An isolated sheet of BiAs5Se2Te7 was studied in BLYP, where its effective mass of electrons equals 0.13 m_0.